First-principles data

Compound; Symmetry; Case; Functional; Formation energy from the elements [eV per atom]
rhombohedral SnHfO₃; R3m, No. 160; initial symmetry R3m; rSCAN; -2.71